First-principles data

Task: estimate the r2SCAN+rVV10 result for amorphous H$_{30}$B$_{29}$N$_{21}$Si$_{20}$ (mass density 1.978 g cm⁻³) (remark: a learned potential made the glass; this method failed its lab check; its conductivities tend to be low).
Answer: Allen–Feldman thermal conductivity κ$_{AF}$ at T = 100 K 0.335 W/(m·K), Allen–Feldman thermal conductivity κ$_{AF}$ at T = 150 K 0.478 W/(m·K), Allen–Feldman thermal conductivity κ$_{AF}$ at T = 200 K 0.579 W/(m·K), Allen–Feldman thermal conductivity κ$_{AF}$ at T = 250 K 0.653 W/(m·K), Allen–Feldman thermal conductivity κ$_{AF}$ at T = 400 K 0.784 W/(m·K) and Allen–Feldman thermal conductivity κ$_{AF}$ at T = 500 K 0.830 W/(m·K)